Calculated properties

compound, symmetry, system, method, result, measured
TiNbO4, Cmmm, -0.75% uniaxial strain along [100], r2SCAN, DOS within ~0.2 eV of E_F 0.564 states/eV per atom; strain energy E_s 0.890 meV per atom; uniaxial tensile stress (negative in compression) -3.428 GPa, -
AuC₁₂, -, 2D slab, PET-OMat-S (machine-learned potential), lowest Γ-point phonon frequency excluding acoustic modes (imaginary reported as negative) 23.58 cm⁻¹, -
Ni3Sn2Sb2, C2/m, -1% biaxial strain in the (100) plane, optB88-vdW, atomic volume 19 Å³/atom, -
ordered In₀.₂₅Ga₀.₃₇₅Sc₀.₃₇₅N, "Pm, no. 6", -, LDA, directionally averaged hole effective mass (harmonic mean) 0.802 m_0, -
InGaZnO₄ (IGZO), "R3m, no. 160", "+2% biaxial strain in the (0001) plane, other dimensions held", MACE-MPA-0 (machine-learned potential), strain energy E_s 9.940 meV per atom; mean in-plane stress (negative in compression) 6.247 GPa, -
TiPd2Hg, Fm-3m, on the lattice of TiPd2Zn, MS2, DOS within ~0.2 eV of E_F 0.655 states/eV per atom; average Fermi velocity 4.300 10⁵ m/s, -
ordered SnSe₀.₄Te₀.₆, "R-3m, no. 166", -, PET-OMat-S (machine-learned potential), formation energy per atom -0.3 eV atom⁻¹, -
B8 barium oxide, -, -, PBE+D3(BJ), "calculated direct gap E_g,dir 2.496 eV", "BaO (NaCl type, Fm-3m): smallest direct gap = 3.98 eV (single crystal, 2 K, direct gap at X point)"